Computed values

[HSE06 on r2SCAN+rVV10 geometries] parallel bilayer GaSe with AbbA BccB stacking, at 2 GPa vertical pressure, sites listed from the bottom up, capitals for anions (remark: not checked against measurements): average electrostatic potential at the top-layer atoms relative to the bottom-layer atoms = -29.9 mV